Simulation summary

BCl$_{3}$ in No. 176; r2SCAN+rVV10; formation energy: -1.2 eV/atom
K3NaMo2O8 in C2/c; DFT (r2SCAN); formation energy: -2.3 eV/atom
K$_{3}$AlBiAs in No. 26; DFT (r2SCAN); formation energy: -0.5 eV/atom
Ba$_{2}$AuBO$_{3}$ in No. 164; r2SCAN+rVV10; formation energy: -2.5 eV/atom
LiAg$_{2}$AlF$_{6}$ in No. 225; DFT (r2SCAN); formation energy: -2.7 eV/atom
AgCdI$_{3}$ in No. 9; DFT-PBEsol; formation energy: -0.4 eV/atom
B2O3 in I-43d; DFT (r2SCAN); formation energy: -2.4 eV/atom; vs experiment: B2O3 (phase not stated): formation enthalpy = -1263.6 kJ/mol (298 K)
BaCdSiTe4 in I-4; r2SCAN+rVV10; formation energy: -0.8 eV/atom
Ba$_{2}$MgH$_{6}$ in No. 164; DFT (r2SCAN); formation energy: -0.6 eV/atom
KAl2Ge in P4/nmm; DFT (r2SCAN); formation energy: -0.1 eV/atom
Pb$_{2}$WO$_{5}$ in No. 12; DFT (r2SCAN); formation energy: -1.9 eV/atom
GdRh3B2 in P6/mmm; DFT (r2SCAN); formation energy: -0.7 eV/atom
Li3IrAs6 in R-3c; r2SCAN+D4; formation energy: -0.3 eV/atom
AcSbTe$_{3}$Se in No. 129; r2SCAN+rVV10; formation energy: -1.0 eV/atom
Ba$_{2}$AgH$_{6}$ in No. 225; DFT (r2SCAN); formation energy: -0.3 eV/atom
BaPtC3 in P-3m1; DFT (r2SCAN); formation energy: -0.2 eV/atom